Ca2TiPt3Si4 (space group P-4m2), neutral Si interstitial, 30-atom cell, from the pure elements
functional: r²SCAN+D3(BJ)-ATM
ΔE$_{f}$: 1.8 eV

K$_{5}$PtAuO$_{2}$ (space group P4/mmm, No. 123), neutral hydrogen at an interstitial site, relative to the pure elements, supercell of 36 atoms
functional: DFT-PBEsol
ΔE$_{f}$: 0.0 eV

TaNb$_{2}$W$_{5}$ (space group I4/mmm, No. 139), neutral niobium vacancy, relative to the pure elements, supercell of 32 atoms
functional: PET-MAD-S 1.6 (machine-learned potential)
ΔE$_{f}$: 4.6 eV

Mg$_{5}$Zn$_{2}$In (space group Fmmm, No. 69), neutral oxygen at an interstitial site, relative to the pure elements, supercell of 32 atoms
functional: DFT (r2SCAN)
ΔE$_{f}$: -4.5 eV

In$_{3}$Ga$_{2}$P$_{2}$Sb$_{3}$ (space group C2, No. 5), neutral gallium vacancy, relative to the pure elements, supercell of 30 atoms
functional: PET-MAD-S 1.6 (machine-learned potential)
ΔE$_{f}$: 2.7 eV

Y$_{5}$Zn$_{2}$Bi (space group I4/mcm, No. 140), neutral zinc vacancy, relative to the pure elements, supercell of 32 atoms
functional: hybrid DFT (HSE06)
remark: doubtful: it includes the strain energy of another functional's geometry
ΔE$_{f}$: 1.8 eV

Hf$_{6}$O (space group P$\bar{3}$1m, No. 162), neutral hydrogen at an interstitial site, hafnium-rich, 28 atoms/cell
functional: DFT (r2SCAN)
ΔE$_{f}$: -0.4 eV

La$_{6}$Ge$_{2}$AsTe$_{3}$ (space group P$\bar{1}$, No. 2), neutral tellurium vacancy (site 2 of 2), relative to the pure elements, supercell of 36 atoms
functional: TM
remark: doubtful: it includes the strain energy of another functional's geometry
ΔE$_{f}$: 4.2 eV

La$_{6}$CN$_{2}$O$_{3}$ (space group C2/m, No. 12), neutral lanthanum vacancy (next to 2 C, 1 N and 3 O), relative to the pure elements, supercell of 36 atoms
functional: DFT (r2SCAN)
ΔE$_{f}$: 3.5 eV

ScCu$_{4}$P$_{2}$ (space group P4$_{2}$/mnm, No. 136), neutral scandium on the copper site, relative to the pure elements, supercell of 28 atoms
functional: PET-OMat-S (machine-learned potential)
ΔE$_{f}$: -0.1 eV

Ca$_{2}$Pt$_{4}$ZnSi$_{3}$ (space group P$\bar{4}$m2, No. 115), neutral platinum vacancy (site 2 of 3), relative to the pure elements, supercell of 40 atoms
functional: DFT-PBEsol
ΔE$_{f}$: 1.8 eV

KLaSiSe$_{4}$ (space group P2$_{1}$, No. 4), neutral lanthanum vacancy, relative to the pure elements, supercell of 28 atoms
functional: SevenNet-l3i5 (machine-learned potential)
ΔE$_{f}$: 6.6 eV

V$_{8}$GaC$_{4}$ (space group P$\bar{1}$, No. 2), neutral vanadium vacancy (site 1 of 4), relative to the pure elements, supercell of 26 atoms
functional: PET-MAD-S 1.6 (machine-learned potential)
ΔE$_{f}$: 3.6 eV

WMoGe$_{2}$Si$_{2}$ (space group P4/mmm, No. 123), neutral molybdenum vacancy, relative to the pure elements, supercell of 24 atoms
functional: r²SCAN+SOC
ΔE$_{f}$: 3.0 eV

Hf$_{2}$Ta$_{2}$C$_{3}$ (space group R3m, No. 160), neutral hafnium self-interstitial, relative to the pure elements, supercell of 28 atoms
functional: PET-OMat-S (machine-learned potential)
ΔE$_{f}$: 7.9 eV

ZrTi$_{2}$SnS$_{8}$ (space group P2/m, No. 10), neutral tin self-interstitial, relative to the pure elements, supercell of 24 atoms
functional: rVV10
ΔE$_{f}$: 0.4 eV